formula; space group; case; functional; remark; specific surface energy [J/m²]
CaLu2(NO3)8; I-4; (101) surface; r2SCAN; -; 0.1
HfMn7Co16Si8; No. 225; (110) face; r2SCAN; -; 2.4
Be2Sn2As3P; No. 5; (111) face; r²SCAN+rVV10; may be polar; 1.0
Ca3As2; R-3c; (11-20) surface; r2SCAN; -; 0.8
Be5SiC2N2; No. 59; (021) face; r2SCAN; -; 1.2
CoNiGaAs; No. 31; (111) face; r2SCAN; -; 1.5
HfWSi; No. 62; (102) face; r2SCAN; -; 2.8
Sr3BiMnFeSb2O12; No. 9; (110) face; r2SCAN; may be polar; 0.8
BaPd5Bi3; No. 63; (041) face; r2SCAN; -; 0.7
KBaHgSb; P4/nmm; (101) surface; r2SCAN; -; 0.3
CoPd5SiB; No. 26; (110) face; r2SCAN; -; 1.6
ZrTi3Cr2Mn6; No. 156; (0001) face; r2SCAN; -; 2.4